DFT results

| compound | space group | system | method | remark | result |
|---|---|---|---|---|---|
| In-Ga-Zn oxide (amorphous, 5:1:6 metal atomic ratio) | - | In atom (neighbours O at 2.04, 2.05, 2.06 and 2.07 Å; nearest metal Zn at 3.10 Å; 4.34 Å from the defect) at an O vacancy with one H 2.7 Å away (charge 0; as H on metal; the missing O was bonded to 1 In and 3 Zn; the metals nearest to the vacant site are Zn at 1.9 Å, Zn at 2.0 Å, In at 2.2 Å, Zn at 2.2 Å and Zn at 3.1 Å) | LAK on r²SCAN geometries | not checked against measurements; a learned potential made the glass; it may ionize in a larger cell; the isotropic part lacks core polarization; this form is never the stable one in HSE06 | A_iso(¹¹⁵In) 242 MHz; ¹¹⁵In hyperfine interaction along the principal axis of weakest coupling 238 MHz; ¹¹⁵In hyperfine coupling tensor principal component (intermediate in magnitude) 238 MHz; ¹¹⁵In HFCC (largest-magnitude principal component) 249 MHz |
| α-cristobalite SiO2(101) with 4.9 OCH3 per nm² | - | Al atom (in CH3AlCl; bonded to C and Cl, and to 2 O of the surface) of reacted AlMe2Cl (split into CH3AlCl (on O) and C2H6 (with CH3 from the slab, with no bond to the surface)), coverage 0.61 per nm² | PBEsol ΔSCF on r²SCAN+rVV10 geometries | its lab check passed, but had no case like this; its calibration, in a metal, may not carry over; other products may be lower | BE(Al 2p3/2) relative to E_vac of the surface prior to adsorption (single-line experimental calibration) 78.59 eV |
| fluorinated monoclinic HfO2(-111) surface at a F coverage of 18.3 nm⁻² | - | ligand transfer F* + PCl3 → Cl* + PFCl2, which hands Cl to a top Hf atom (originally bonded to 5 F and 3 O), periodic surface cell, 1.31 nm² in area | rev-vdW-DF2//r²SCAN+rVV10 | r2SCAN+rVV10 missed its lab check on barriers; a lower path may exist; other bonds change too; the product has a lower form; the starting site has a lower form; the surface is metastable, as it has a lower form | effective activation energy Ea,eff (largest uphill climb from any state to a later one, desorption included) 1.35 eV |
| Pca2₁ HfO2 with Mg on 6.25% and Mo on 6.25% of the cation sites | - | fully relaxed, single Hf28Mg2Mo2O64 SQS | DFT-PBEsol | not checked against measurements | Hill average of the bulk modulus, KH 194 GPa; shear modulus G (VRH) 102 GPa |
| amorphous InZnO_x (In/Zn = 5/1) | - | O atom (neighbours In at 2.06 Å (which has 5 O), Zn at 2.07 Å (4 O), In at 2.22 Å (6 O), In at 2.26 Å (5 O); 2.63 Å from the defect) at interstitial H (charge -1; as H on metal; nearest metals In at 1.8 Å, In at 2.3 Å, In at 2.5 Å, In at 3.1 Å and In at 3.1 Å) | DFT-r2SCAN | such values missed their lab check; a learned potential made the glass; usually not the lowest form at this charge; includes a lasting rearrangement of the glass | ¹⁷O quadrupolar coupling constant C_Q -1.61 MHz; ηQ 0.74 |
| rearranged bare C54-TiSi2(001) carrying 7.7 adsorbed F per nm² | - | reaction F(g) → F(surface), periodic surface cell, 1.57 nm² in area | r²SCAN+rVV10 | not checked against measurements; a rebuilt layer, which a real surface needn't reach | avg. reaction energy, zero to current coverage -5.32 eV |
| pristine RuAl(110) | - | C atom (bonded to H, 2 C and Zr; one of 5 alike) of intact adsorbed ZrCp(NMe2)3, surface coverage 1.00 nm⁻² | PBEsol ΔSCF on r²SCAN+rVV10 geometries | not checked against measurements; the hole is probably overscreened in this small cell; a charge-transfer final state, so the main line may lie higher | core-level C 1s binding-energy shift (relative to C bonded to H, 2 C and Zr in gaseous ZrCp(NMe2)3, after adding the adsorbate-free surface's work function) -0.12 eV |
| Si dangling bond with three N back-bonds plus an added H atom near the interface between Si3N4 and GaN(1-100) | - | 4.5 Å from interface 1 on the amorphous Si3N4 side | DFT-HSE06 | one site in one model; this method missed its lab check | a_iso (14N, atom with the most spin, q = +1) 23.5 MHz |
| cubic yttria | - | native O interstitial (O_i), charge 0, C1 symmetry, local vibrational mode: the only one, mainly a stretch of O-O | DFT-r2SCAN | - | squared amplitude of the normalized mass-weighted eigenvector on one O atom at a distance of 1.48 Å from the defect O 0.59; proportion of the vibrational mode's kinetic energy localised on the oxygen of the defect 0.40; angular deviation from ⟨110⟩ of the motion of the oxygen atom in the defect 10 degrees |
| reaction Ru(cymene)(chd)* → Ru(cyclo[C(CH(CH3)2)CHCHC(CH2)CHCH])(chd)* + H* on Ru(0001) precovered with 5.0 O per nm² | - | 1.59 nm² cell, chd: 1,3-cyclohexadiene, cymene: p-cymene | harmonic transition-state theory on optB88-vdW//rev-vdW-DF2 | the same calculation in rev-vdW-DF2 missed its lab check on clean surfaces' barriers; may be too fast, as any rise to the separated fragments isn't counted | log10 of the forward rate constant in s⁻¹ at 200 °C 7.0; log10 of the forward rate constant in s⁻¹ at 300 °C 8.0; log10 of the forward rate constant in s⁻¹ at 400 °C 8.7 |
| t-phase HfO2 (P42/nmc) with 6.25% In (cation-site basis) and 1.56% compensating O vacancies (O-site basis) | - | εxx = εyy = +2% referred to the polar phase's (111) plane, this phase's own lowest-energy orientation, one SQS realization, Hf30In2O63 | DFT (LDA) | the same calculation in r2SCAN+rVV10 missed its lab check; the tetragonal cell is distorted, and is tetragonal only on average | total energy difference with respect to the Pca2_1 ferroelectric film 24.3 meV per formula unit |
| reaction Al(N(CH3)2)* → Al* + N(CH3)2* on Al/Rh-terminated RhAl(110) precovered with 15.8 Al per nm² | - | slab area 1.01 × 10⁻¹⁴ cm² per cell | r²SCAN+rVV10//rev-vdW-DF2 | the same calculation in rev-vdW-DF2 missed its lab check on clean surfaces' barriers; the surface itself rearranges | forward activation barrier from the adsorbed reactant 0.65 eV; reverse activation energy relative to the separately adsorbed products 0.13 eV; transition-state energy relative to that on the clean surface, both referenced to the gas phase 0.78 eV |
| product complex of the gas-phase ligand exchange Pt(CH3)2(cod) + BCl3 → Pt(CH3)(cod)Cl + BCl2CH3 | - | singlet; cod: 1,5-cyclooctadiene | ωB97X-D3(BJ) | - | platinum–carbon distance for the bond that the reaction cleaves 4.65 Å; MBO of the Pt–C bond that breaks in the reaction 0.00; boron–chlorine distance for the bond that the reaction cleaves 3.19 Å; MBO of the B–Cl bond that breaks in the reaction 0.06; platinum–chlorine distance for the bond that the reaction forms 2.32 Å; Mayer bond order for the platinum–chlorine bond established in the course of the reaction 0.73 |
| ZrSiO4 | I41/amd | N on O's site next to P on Si's site, in its lowest form at each charge | DFT-HSE06 | not checked against measurements | relaxation volume (charge state -2, electron reservoir at the VBM) 8.7 Å^3; relaxation volume in charge state -2 with the Fermi level at the conduction band minimum -0.1 Å^3; rate of change of the formation energy with equibiaxial tensile strain in (001), charge -2, Fermi level at the top of the valence band -49 meV/%; lowest slope of formation energy vs. tensile strain among defect orientations, uniaxial stress along [100], charge -2, Fermi level at the valence band maximum -29 meV/%; upper limit over orientations of the formation energy vs. tensile strain slope, uniaxial stress along [100], charge -2, Fermi energy at the valence band edge -18 meV/% |
| Ti(CH3)Cl3 adsorbed on Si/Ti-terminated Ti5Si3(0001) | - | - | rev-vdW-DF2 | this method missed its lab check on binding energies; the program warned about an electronic state; some starts fell apart, so it may be short-lived | harmonic Gibbs free energy of adsorption at 10 Pa and 200 °C -1.41 eV; harmonic Gibbs free energy of adsorption at 10 Pa and 300 °C -1.13 eV; harmonic Gibbs free energy of adsorption at 10 Pa and 400 °C -0.84 eV |
| the reaction Al(N(CH3)2)I* → Al(N(CH3)2)* + I* on Al-terminated D023-ZrAl3(110) | - | - | optB88-vdW//rev-vdW-DF2 | the same calculation in rev-vdW-DF2 missed its lab check | forward activation barrier from the adsorbed reactant 0.42 eV |
| rutile (titanium dioxide) | - | Fe on the Ti site (FeTi), net magnetization 4 μB (q = +2), 3 μB (q = +1) | HISS | one charge is never the lowest (negative U); the spin is unsure; a lower electronic state was found; the carrier changes its orbital on the way; depends on the cell's size; the host also self-traps holes; from an extrapolated curve; such barriers missed their lab check, and real ones can be far lower | classical hole trapping barrier from configuration-coordinate potential energy curves, defect charge +1 before capture 0.02 eV |
| wurtzite aluminum nitride | P6_3mc, No. 186 | Ti–Ga defect pair (TiAl–GaAl), charge 0, spin 1/2, about C1 symmetry, nucleus: Ti with 4 N at 1.96 to 2.05 Å, part of the defect and with the most spin | r²SCAN on HSE06 geometries | transition-metal guests' couplings missed their lab check; much of the isotropic part may be the PAW potential's error; the orbital term is left out, and may be large; in a test radical the isotropic part was over 25% off the all-electron value | ⁴⁷Ti Fermi contact term a_iso 22.0 MHz |
| gas-phase dissociation W(CO)4(thf) → W(CO)3(thf) + CO | - | thf: tetrahydrofuran | PBE0-D3(BJ)//ωB97X-D3(BJ) | not checked against measurements | bond strength (BDE, 0 K) 2.01 eV |
| elementary step CCCC(CF2)O* → CCCC(CF)O* + F* on the Al/Cu-terminated η2-CuAl(001) surface, with cell axes ordered b < c < a | - | - | rev-vdW-DF2 | the saddle has no imaginary mode on a rigid slab; the saddle is mainly another motion than the bond's breaking | breaking C-F bond distance at the TS 1.42 Å; q_Bader(ads) at the TS -2.74 e; zero-point energy correction to the forward activation energy -0.01 eV |
| amorphous In-Ga oxide (In:Ga = 3:1) | - | O atom (bonded to 3 In and 1 Ga; 3.56 Å from the defect) at an O vacancy holding one H (charge +1; as H on metal; the missing O was bonded to 3 In and 1 Ga; nearest metals Ga at 1.8 Å, In at 2.2 Å, In at 2.3 Å, In at 2.8 Å and Ga at 3.4 Å) | HSE06 on r²SCAN geometries | such values missed their lab check; a learned potential made the glass | ¹⁷O quadrupolar coupling constant C_Q 2.65 MHz |
| La2O3(0001) (hexagonal, hydroxylated, 10.0 OH/nm²) | - | band of the O-H stretch of hydrogen-bonded OH bonded to Hf and two La (one mode per cell) at the reacting site after the step O-H* + HfCl4 → O-HfCl3* + HCl, computational cell 1.2 nm² in area | DFT-PBEsol | such values missed their lab check in r2SCAN+rVV10; one of several forms of this termination; the product may have lower forms | vibrational frequency in the harmonic approximation 3060 1/cm |
| amorphous GaZnO_x (Ga/Zn = 1/5) | - | Zn atom (bonded to 4 O; 3.94 Å from the defect) at an O vacancy holding one H (charge +1; as H on metal; the missing O was bonded to 1 Ga and 3 Zn; nearest metals Zn at 1.7 Å, Zn at 2.1 Å, Zn at 2.2 Å, Ga at 3.0 Å and Zn at 3.4 Å) | HSE06 on r²SCAN geometries | such values missed their lab check; a learned potential made the glass | C_Q(⁶⁷Zn) 31.3 MHz |
| splitting of surface-bound MoO2Cl2 into adsorbed MoOCl2 and one oxygen adatom on the silicon-terminated (110) face of Mo3Si precovered with 14.8 hydrogen atoms per square nanometer | - | slab area 1.35 × 10⁻¹⁴ cm² per cell | RPBE//rev-vdW-DF2 | the layer rearranges into a higher form than its reference, and a lower one may exist; an adsorbed state may be short-lived; a lower path, on which other bonds change too, may exist | forward activation barrier from the adsorbed reactant 0.87 eV |